PBE+D3(BJ) predicts that a neutral Te vacancy (site 4 of 5) in BiSb₃SeTe₅ in Cm, monoclinic (relative to the pure elements, supercell of 30 atoms) has a defect formation enthalpy ΔH_f of 1.84 eV.

WC gives neutral Cu at an interstitial site in GeSi₄ in Cm, monoclinic (calculated in a cell of 30 atoms) a calculated largest spacing between adjacent energy levels near the Fermi level of 0.271 eV and a calculated energy gap between occupied and unoccupied states of 0.000 eV. When Si0.8Ge0.2 (alloy, amorphous) is measured, the optical gap is 1.62 eV (film, hydrogenated (a-Si1-xGex:H), glow discharge).